DFT results

Compound  Space group  Theory  Result
CaMg₄Zn₂  No. 166  r2SCAN meta-GGA  shortest Mg–Zn bond length 2.74 Å; shortest Ca–Zn bond length 3.33 Å
Y₂TiPt₄Ga₃  No. 115  r2SCAN meta-GGA  shortest Pt–Ga bond length 2.47 Å; shortest Ti–Pt bond length 2.59 Å; shortest Y–Ga bond length 3.12 Å
K₂Au(IO₃)₅  No. 36  r2SCAN meta-GGA  shortest I–O bond length 1.80 Å; shortest Au–O bond length 1.99 Å; shortest K–O bond length 2.76 Å
ScP₅  No. 11  r2SCAN meta-GGA  dNN(P–P) 2.17 Å; shortest Sc–P bond length 2.78 Å